Simulation summary

| Compound | Space group | System | Functional | Remark | Result |
|---|---|---|---|---|---|
| hexagonal hafnium diboride (HfB2) | P6/mmm, hexagonal | Pt impurity, chemical potentials bounded by the elemental phases or spontaneous vacancy formation, competing compounds not considered | r2SCAN | this method missed its lab check; may not be converged with the cell's size; this route is in doubt | activation energy for Hf-vacancy-mediated diffusion at equilibrium under Hf-rich conditions, referenced to the most stable site 12.48 eV; equilibrium activation energy for diffusion by the Hf vacancy mechanism, relative to its most stable site (B-rich limit) 5.80 eV |
| cubic hafnium(IV) carbide (HfC) | Fm-3m, cubic | Ge impurity, chemical potentials bounded by the elemental phases or spontaneous vacancy formation, competing compounds not considered | optB86b-vdW on r²SCAN geometries | the same calculation in r2SCAN missed its lab check | activation energy for Hf-vacancy-mediated diffusion at equilibrium under Hf-rich conditions, referenced to the most stable site 15.37 eV; equilibrium activation energy for diffusion by the C vacancy mechanism, relative to its most stable site (Hf-rich limit) 3.41 eV; equilibrium activation energy for diffusion by the Hf vacancy mechanism, relative to its most stable site (C-rich limit) 11.12 eV; activation energy for C-vacancy-mediated diffusion at equilibrium under C-rich conditions, referenced to the most stable site 4.83 eV |